With ωB97X-D3(BJ), we obtain for gaseous WF6(thf)⁺ (doublet, in loosely held pieces, cation of: hexafluoro(tetrahydrofuran)tungsten) a W Hirshfeld charge of 1.01 e, a least positive Hirshfeld charge at a single F center of -0.20 e, a highest net charge on an individual fluorine atom from Hirshfeld population analysis of -0.12 e, an integrated spin density on the W atom (Hirshfeld partitioning) of 0.00 and a Hirshfeld spin population per F atom of 0.00.